First-principles data

Q: What does HSE06 on r2SCAN geometries give for an O atom (bonded to 1 In, 1 Ga and 1 Zn; 3.15 Å from the defect) at an O vacancy holding two H (charge +2; as one H on metal and a hydroxyl; the missing O was bonded to 2 In and 2 Zn; nearest metals In at 2.0 Å, Zn at 2.2 Å, In at 2.4 Å, Zn at 2.7 Å and Zn at 3.1 Å) in amorphous multicomponent oxide with In, Ga and Zn cations in a mole ratio of 3:1:1 (remark: such values missed their lab check; a learned potential made the glass)?
A: The ¹⁷O C_Q is 4.23 MHz.

Q: What does ωB97M-V//ωB97X-D3(BJ) give for Cl⁺ fragment ion production via e⁻ + SnClI3 → SnI3 + Cl⁺ + 2e⁻ in the gas phase (remark: not checked against measurements)?
A: The 0 K thermochemical threshold energy is 16.40 eV.